compound, symmetry, system, method, remark, result
cobalt, P63/mmc, "one phosphorus atom captured by a single vacancy, ferromagnetic, vacancies in equilibrium, under 1 bar each of PH3 and H2, if no compound forms", r2SCAN on rescaled RPBE geometries, "not checked against measurements; this functional tends to overestimate metals' moments; beyond the dilute limit, so only a formal value", log10 of the solubility in P atoms per host atom (100 °C) 9.2; log10 of the solubility in P atoms per host atom (400 °C) 5.8; log10 of the solubility in P atoms per host atom (800 °C) 4.4
tantalum nitride, P-6m2, "P interstitial, P takes a site of N and pushes that atom out, under 1 bar of P2, if no compound forms", RPBE on rescaled r2SCAN geometries, "not checked against measurements; the small cell strains the interstitial, raising its energy", log10 of the solubility in P atoms per host atom (100 °C) -86.7; log10 of the solubility in P atoms per host atom (400 °C) -50.2; log10 of the solubility in P atoms per host atom (800 °C) -33.2
dititanium nitride, P42/mnm, "P interstitial, P takes a site of N and pushes that atom out, under 1 bar each of PH3 and H2, if no compound forms", r²SCAN, "not checked against measurements; the lowest interstitial has a host atom off its site, which may take a high barrier to reach; in the undisturbed crystal it would dissolve less, bind to vacancies more strongly and perhaps move faster", log10 of the solubility in P atoms per host atom (100 °C) -6.6; log10 of the solubility in P atoms per host atom (400 °C) -3.3
rhodium silicide, Pnma, "P interstitial, P takes a site of Si and pushes that atom out, under 1 bar of P2, if no compound forms", RPBE on rescaled r2SCAN geometries, "not checked against measurements; the lowest interstitial has a host atom off its site, which may take a high barrier to reach; in the undisturbed crystal it would dissolve less, bind to vacancies more strongly and perhaps move faster", log10 of the solubility in P atoms per host atom (100 °C) -30.2; log10 of the solubility in P atoms per host atom (400 °C) -18.7; log10 of the solubility in P atoms per host atom (800 °C) -13.3
NiSi, Pnma, "interstitial P, P takes a site of Si and pushes that atom out, under 1 bar each of PH3 and H2, if no compound forms", r2SCAN+rVV10 on rescaled r2SCAN geometries, "not checked against measurements; the lowest interstitial has a host atom off its site, which may take a high barrier to reach; in the undisturbed crystal it would dissolve less, bind to vacancies much more strongly and perhaps move faster", log10 of the solubility in P atoms per host atom (100 °C) -33.6; log10 of the solubility in P atoms per host atom (400 °C) -18.2; log10 of the solubility in P atoms per host atom (800 °C) -10.9
tantalum, Im-3m, "P interstitial, under 1 bar of P2, if no compound forms", r²SCAN, "not checked against measurements; beyond the dilute limit, so only a formal value", log10 of the solubility in P atoms per host atom (100 °C) 6.2; log10 of the solubility in P atoms per host atom (400 °C) 1.4; log10 of the solubility in P atoms per host atom (800 °C) -0.8
OsAl, Pm-3m, "interstitial P, under 1 bar each of PH3 and H2, if no compound forms", r2SCAN+rVV10 on rescaled r2SCAN geometries, not checked against measurements, log10 of the solubility in P atoms per host atom (100 °C) -47.1; log10 of the solubility in P atoms per host atom (400 °C) -25.9; log10 of the solubility in P atoms per host atom (800 °C) -16.0
titanium nitride, Fm-3m, "P interstitial, P takes a site of N and pushes that atom out, under 1 bar each of PH3 and H2, if no compound forms", r²SCAN, "not checked against measurements; the small cell strains the interstitial, raising its energy", log10 of the solubility in P atoms per host atom (100 °C) -111.7; log10 of the solubility in P atoms per host atom (400 °C) -61.4; log10 of the solubility in P atoms per host atom (800 °C) -38.0